Computed values

amorphous InGaZnO4 of low density (4.75 g/cm³), Ga atom (bonded to 4 O; 3.33 Å from the defect) at an O vacancy (charge +2; the missing O was bonded to 1 In, 1 Ga and 1 Zn; nearest metals Zn at 1.9 Å, In at 2.2 Å, Ga at 2.5 Å, Ga at 3.2 Å and Ga at 3.3 Å) by r2SCAN meta-GGA (remark: such values missed their lab check; a learned potential made the glass) → quadrupole coupling C_Q of ⁷¹Ga 29.1 MHz, field-gradient asymmetry η 0.65